Computed values

Compound	Symmetry	Functional	Conduction-band effective mass [m_e]
Hf3SSe5	R3	DFT (LDA)	0.44